r2SCAN+rVV10 gives the reaction Ga (adatom) + Si (top layer) → Ga (top layer) + Si (adatom) (an adatom's exchange into the top layer) on clean strained Si(001)-(2×1), ε_∥ = +1.5% (in-plane supercell area 2.44 nm²) (remark: not checked against measurements; a bare dimer is flat rather than buckled in some state; on this stretched face a flat dimer may be lower) a reaction energy of 0.42 eV and a reaction energy (to the product, at the best site found) of -0.01 eV.
r2SCAN+rVV10 predicts that a N3≡Si• dangling bond near the Si₃N₄/GaN polar-face interfaces (1.0 Å into the amorphous Si3N4 from interface 2, the N face, (000-1), of GaN against Si3N4, total charge 0, reaction: Si• + H2 → Si-H + H) (remark: one path at one site in one model; the products have a lower arrangement; not checked against measurements) has an energy of the final state relative to the neutral dangling bond alone and H2 in the gas of 0.42 eV.
r2SCAN+rVV10 gives nickel (111) surface, bare before adsorption, with 14.4 × 10¹⁴ Cl atoms/cm² adsorbed (0.62 nm² slab cell) (remark: a rebuilt layer, which a real surface needn't reach; its electronic state is in doubt) a mean Bader charge (added Cl bonded to 3 Ni, with at least one of those over 0.6 Å above it) of -0.52 e and a mean Cl-Ni bond length (added Cl bonded to 3 Ni, with at least one of those over 0.6 Å above it) of 2.338 Å.
r²SCAN predicts that an In atom (neighbours O at 2.03, 2.05, 2.07 and 2.13 Å; nearest metal Zn at 3.11 Å; 2.36 Å from the defect) at an O vacancy (charge +2; the missing O was bonded to 2 In and 1 Ga; nearest metals In at 2.4 Å, In at 2.5 Å, Ga at 2.9 Å, Ga at 3.0 Å and Zn at 3.1 Å) in low-density a-InGaZnO₄ (ρ = 5.53 g/cm³) (remark: not checked against measurements; a learned potential made the glass; without the cell's charged background, about 0.2 eV higher per unit of positive charge; with the core hole its sign may differ) has an initial-state In 1s binding-energy shift (relative to its element's mean in the defect-free film) of 0.77 eV and an initial-state In 1s binding-energy shift (relative to the same atom without the defect) of 0.49 eV.